First-principles data

InZnRhSr (space group R3m, No. 160); HSE06 (remark: doubtful: it includes the strain energy of another functional's geometry); ΔHf -0.44 eV per atom
Mg2ZnSb2 (space group P3m1), Cd substituting for Zn, 1 in 9; PET-OMat-S (machine-learned potential); ΔE_sub -0.03 eV
rock-salt sodium hydride, V_{Na}^{×} center, supercell size: 54 atoms; PBEsol; net spin magnetic moment per cell 1 μ_B; maximum local spin moment 0.019 μ_B
Zr2Mo3Ir (space group P63/mmc); PBEsol; average DOS within approximately ±0.4 eV of the Fermi level 0.827 states/eV per atom
FeCoSi (space group P-62m); HSE06; magnetic moment per atom 1.09 Bohr magnetons per atom
Rb2Sn2O3 (space group R-3m), neutral Rb vacancy (site 2 of 2), 28-atom cell; PBEsol; calculated largest energy gap near the Fermi level 1.139 eV; calculated electronic gap between occupied and empty levels 0.000 eV
Sn2Ga3CoSc3 (10-10) (space group P-62m, No. 189), thickness t = 12.0 Å; r2SCAN; surface formation energy 0.91 J/m^2
Zr4CN3 (space group P-1, No. 2), B_{C} center, 1 of 4 replaced; r2SCAN; average DOS within approximately ±0.4 eV of the Fermi level 0.277 states/eV per atom
Y2Co3Ge (space group P63/mmc); PBEsol; ΔHf -0.41 eV per atom
CaCu2Al (space group R-3m), (11-20) surface, 12.6 Å film; PBEsol; surface formation energy 1.32 J/m^2
Hf2MgC (11-20) (space group R-3m, No. 166), thickness t = 4.9 Å; r2SCAN+SOC; average DOS within approximately ±0.2 eV of the Fermi level 1.048 states/eV per atom
Pb2SeTe (100) (space group Pmn21, No. 31), thickness t = 11.4 Å; PBEsol; ionization energy 4.58 eV
Pt2TiS2Se4 (space group P-3m1, No. 164), Ti_{Pt}^{×} center, supercell size: 36 atoms; N12-SX (remark: doubtful: the average over energy may be far from the value at the Fermi level itself, and can even change the other way); average DOS within approximately ±0.4 eV of the Fermi level 0.180 states/eV per atom
Al2Mo3W3 (space group R32, No. 155); vdW-DF-cx; average DOS within approximately ±0.4 eV of the Fermi level 0.408 states/eV per atom
Ir5Rh (space group Amm2), (110) surface, 3.5 Å film; PBEsol; average DOS within approximately ±0.2 eV of the Fermi level 1.530 states/eV per atom
ZnAgPd3 (space group C2/m, No. 12); r2SCAN; minimum distance between any two atoms 2.580 Å
In2TeS, P substituting for S in a sheet, 1 in 9; r2SCAN+rVV10; net spin magnetic moment per cell 1 μ_B; maximum local spin moment 0.396 μ_B
Ru2RhAl3 (space group P4/mmm); HSE06 (remark: doubtful: it includes the strain energy of another functional's geometry); ΔHf -1.04 eV per atom
Al2C (11-20) (space group P63/mmc, No. 194), thickness t = 9.3 Å; vdW-DF-C09; surface formation energy 2.00 J/m^2
Ni5Pt6Mn (001) (space group P2/m, No. 10), thickness t = 6.5 Å; PBEsol+SOC; magnetic moment per atom 0.65 Bohr magnetons per atom
Co2Ni3Cu (space group P-3m1); EAM (force field); average volume per atom 11.1 Å3/atom
CoPSe (cobalt phosphoselenide) (space group Pbca, No. 61), (001)-oriented surface, thickness t = 16.6 Å; r2SCAN+rVV10 (remark: doubtful: it includes the strain energy of another functional's geometry); surface formation energy 0.94 J/m^2
Na3InP2O8 (space group C2/m), neutral He interstitial, 42-atom cell, from the pure elements; OFR2 (remark: doubtful: it includes the strain energy of another functional's geometry); E_f 0.61 eV
RuBa3NaO6 (space group R-3c, No. 167), Y_{Ba} center, 1 of 12 replaced; r2SCAN (remark: not the ground state); net spin magnetic moment per cell 11 μ_B; maximum local spin moment 1.662 μ_B